DFT results

vdW-DF2 gives CoRu3 (space group Pmm2) (in the unit cell of Ru3Ir) a net magnetic moment μ of 0.3 Bohr magnetons per atom.
r2SCAN predicts that VTiNb2O8 (space group Cm) has a net magnetic moment μ of 0.2 Bohr magnetons per atom.
PBE gives GdBa (space group Pm-3m) (ε_biax = -1% in the (001) plane) a net magnetic moment μ of 3.8 Bohr magnetons per atom.
revPBE predicts that CuRh (space group P-6m2) (ε_biax = -2% in the (0001) plane) (remark: doubtful) has a net magnetic moment μ of 0.0 Bohr magnetons per atom.
PBE gives K4Ni8Ga (space group C2/m) a net magnetic moment μ of 0.3 Bohr magnetons per atom.
PBEsol+U gives Mn2SeTe (space group P2/m) (+3% uniaxial strain along [001]) a net magnetic moment μ of 0.0 Bohr magnetons per atom.
WC gives Ni9PtFe2 (space group P4/mmm) a net magnetic moment μ of 0.9 Bohr magnetons per atom.
r2SCAN gives CoHfF6 (space group Fm-3m) a net magnetic moment μ of 0.4 Bohr magnetons per atom.
PBE predicts that Co3Pd (space group P-6m2) has a net magnetic moment μ of 1.3 Bohr magnetons per atom.
revPBE predicts that FeBiS3 (space group R3m) (at a pressure of 2 GPa) (remark: doubtful) has a net magnetic moment μ of 0.5 Bohr magnetons per atom.
PBE gives CuCrSeTe (space group P3m1) a net magnetic moment μ of 0.8 Bohr magnetons per atom.
PBE predicts that OsK2Cl4Br2 (space group Imm2) (at a pressure of 0.5 GPa) has a net magnetic moment μ of 0.2 Bohr magnetons per atom.
LDA gives VWSe2Te2 (space group P3m1) a net magnetic moment μ of 0.1 Bohr magnetons per atom.
PBE predicts that NbRuO4 (space group Cmmm) has a net magnetic moment μ of 0.1 Bohr magnetons per atom.
r2SCAN gives NiCo7 (space group Pmm2) (ε_biax = -1.5% in the (001) plane) a net magnetic moment μ of 1.6 Bohr magnetons per atom.
LAK gives VLaO2S (space group P4/mmm) (remark: not the ground state) a net magnetic moment μ of 0.4 Bohr magnetons per atom.